Q: What does r2SCAN give for Ca3RhZn8 [R3m]?
A: The reflectivity at 450 nm is 57 %, the reflectivity at 550 nm is 61 %, the reflectivity at 633 nm is 61 % and the reflectivity at 650 nm is 60 %.

Task: estimate the r2SCAN result for AlO6PtTe [P42nm].
Answer: reflectivity at 450 nm 16 %, reflectivity at 550 nm 10 %, reflectivity at 633 nm 11 % and reflectivity at 650 nm 13 %

Task: estimate the r2SCAN result for Heusler Pd2MnGe [Fm-3m].
Answer: reflectivity at 450 nm 36 %, reflectivity at 550 nm 40 %, reflectivity at 633 nm 49 % and reflectivity at 650 nm 50 %

Q: What does r2SCAN give for MgZn2-type CsNa2?
A: The reflectivity at 450 nm is 72 %, the reflectivity at 550 nm is 72 %, the reflectivity at 633 nm is 75 % and the reflectivity at 650 nm is 75 %.

Q: What does r2SCAN give for GeNZr3 [Cmcm]?
A: The reflectivity at 450 nm is 46 %, the reflectivity at 550 nm is 47 %, the reflectivity at 633 nm is 49 % and the reflectivity at 650 nm is 49 %.

Q: What does r2SCAN+U give for Ca2NiCoO6 [I4/m]?
A: The reflectivity at 450 nm is 47 %, the reflectivity at 550 nm is 46 %, the reflectivity at 633 nm is 42 % and the reflectivity at 650 nm is 43 %.

Task: estimate the r2SCAN result for Sc2YZn9 [R-3m].
Answer: reflectivity at 450 nm 46 %, reflectivity at 550 nm 48 %, reflectivity at 633 nm 52 % and reflectivity at 650 nm 54 %

Q: What does r2SCAN give for ZrNbMoIr [F-43m]?
A: The reflectivity at 450 nm is 65 %, the reflectivity at 550 nm is 63 %, the reflectivity at 633 nm is 57 % and the reflectivity at 650 nm is 57 %.

Task: estimate the r2SCAN result for GePd8Sb2 [C2/m].
Answer: reflectivity at 450 nm 48 %, reflectivity at 550 nm 55 %, reflectivity at 633 nm 59 % and reflectivity at 650 nm 59 %

Task: estimate the r2SCAN+rVV10 result for BaLa3Te4 [Cmmm].
Answer: reflectivity at 450 nm 17 %, reflectivity at 550 nm 9 %, reflectivity at 633 nm 20 % and reflectivity at 650 nm 22 %

Q: What does r2SCAN give for BaCu6Si2 [P4/mmm]?
A: The reflectivity at 450 nm is 54 %, the reflectivity at 550 nm is 59 %, the reflectivity at 633 nm is 60 % and the reflectivity at 650 nm is 61 %.

Q: What does r2SCAN give for As3GeRh4Sr2 [P-4m2]?
A: The reflectivity at 450 nm is 43 %, the reflectivity at 550 nm is 50 %, the reflectivity at 633 nm is 53 % and the reflectivity at 650 nm is 54 %.

Task: estimate the r2SCAN+rVV10 result for As3CTe4Y8 [R-3m].
Answer: reflectivity at 450 nm 31 %, reflectivity at 550 nm 31 %, reflectivity at 633 nm 30 % and reflectivity at 650 nm 29 %

Q: What does r2SCAN give for CuMo4Nb5 [P4/mmm]?
A: The reflectivity at 450 nm is 56 %, the reflectivity at 550 nm is 58 %, the reflectivity at 633 nm is 62 % and the reflectivity at 650 nm is 63 %.

Q: What does r2SCAN give for AlCu [P6/mmm]?
A: The reflectivity at 450 nm is 52 %, the reflectivity at 550 nm is 53 %, the reflectivity at 633 nm is 63 % and the reflectivity at 650 nm is 66 %.

Q: What does r2SCAN give for Ir2MgSi [P4/mmm]?
A: The reflectivity at 450 nm is 42 %, the reflectivity at 550 nm is 47 %, the reflectivity at 633 nm is 48 % and the reflectivity at 650 nm is 48 %.

Task: estimate the r2SCAN result for Zr5BN4 [I4/m].
Answer: reflectivity at 450 nm 29 %, reflectivity at 550 nm 31 %, reflectivity at 633 nm 45 % and reflectivity at 650 nm 49 %

Task: estimate the r2SCAN result for BaGe3 [P63/mmc].
Answer: reflectivity at 450 nm 54 %, reflectivity at 550 nm 53 %, reflectivity at 633 nm 52 % and reflectivity at 650 nm 52 %

Q: What does r2SCAN give for Ag2Ca [P6/mmm]?
A: The reflectivity at 450 nm is 74 %, the reflectivity at 550 nm is 74 %, the reflectivity at 633 nm is 72 % and the reflectivity at 650 nm is 71 %.

Task: estimate the r2SCAN result for AgCu7 [P-1].
Answer: reflectivity at 450 nm 57 %, reflectivity at 550 nm 66 %, reflectivity at 633 nm 72 % and reflectivity at 650 nm 74 %

Q: What does r2SCAN give for Sc8Ge3Te4Se [R-3m]?
A: The reflectivity at 450 nm is 37 %, the reflectivity at 550 nm is 36 %, the reflectivity at 633 nm is 43 % and the reflectivity at 650 nm is 44 %.

Q: What does r2SCAN give for CoInSc [Cmcm]?
A: The reflectivity at 450 nm is 47 %, the reflectivity at 550 nm is 47 %, the reflectivity at 633 nm is 44 % and the reflectivity at 650 nm is 44 %.

Q: What does r2SCAN give for C2MnRuY [I-4m2]?
A: The reflectivity at 450 nm is 45 %, the reflectivity at 550 nm is 50 %, the reflectivity at 633 nm is 51 % and the reflectivity at 650 nm is 52 %.

Q: What does r2SCAN give for CuGaPdZn [F-43m]?
A: The reflectivity at 450 nm is 41 %, the reflectivity at 550 nm is 33 %, the reflectivity at 633 nm is 91 % and the reflectivity at 650 nm is 92 %.

Task: estimate the r2SCAN result for Ag4AuZn5 [P4/mmm].
Answer: reflectivity at 450 nm 58 %, reflectivity at 550 nm 58 %, reflectivity at 633 nm 85 % and reflectivity at 650 nm 89 %

Q: What does r2SCAN give for Cu6GaO8 [Fm-3m]?
A: The reflectivity at 450 nm is 26 %, the reflectivity at 550 nm is 21 %, the reflectivity at 633 nm is 17 % and the reflectivity at 650 nm is 19 %.

Task: estimate the r2SCAN result for Al9Ir3Sc2 [Cmcm].
Answer: reflectivity at 450 nm 47 %, reflectivity at 550 nm 49 %, reflectivity at 633 nm 49 % and reflectivity at 650 nm 48 %

Task: estimate the r2SCAN result for In6Pd6Sr [Immm].
Answer: reflectivity at 450 nm 54 %, reflectivity at 550 nm 63 %, reflectivity at 633 nm 63 % and reflectivity at 650 nm 63 %

Task: estimate the r2SCAN result for SrRh2GeP [I4mm].
Answer: reflectivity at 450 nm 42 %, reflectivity at 550 nm 48 %, reflectivity at 633 nm 52 % and reflectivity at 650 nm 52 %

Task: estimate the r2SCAN result for Au3Ge4La2Pd [P4mm].
Answer: reflectivity at 450 nm 51 %, reflectivity at 550 nm 53 %, reflectivity at 633 nm 50 % and reflectivity at 650 nm 50 %

Q: What does r2SCAN give for palladium ditelluride [Pa-3]?
A: The reflectivity at 450 nm is 49 %, the reflectivity at 550 nm is 55 %, the reflectivity at 633 nm is 60 % and the reflectivity at 650 nm is 61 %.

Q: What does r2SCAN give for ScVSn [P4/nmm]?
A: The reflectivity at 450 nm is 47 %, the reflectivity at 550 nm is 42 %, the reflectivity at 633 nm is 53 % and the reflectivity at 650 nm is 54 %.